DFT results

formula  case  theory  electronic spin-state splitting E_quartet − E_doublet [eV]
gaseous MnEt(CO)4⁺  doublet, cation of: tetracarbonyl(ethyl)manganese  r²SCAN-D4//ωB97X-D3(BJ)  1.16